Calculated properties

- Zn4MnSe4S (Imm2): r²SCAN me* 0.20 m_e
- Pd2ZnIn4 (R-3m): r²SCAN reflectance trough wavelength 540 nm, reflectance at the local minimum of the reflection spectrum 70 %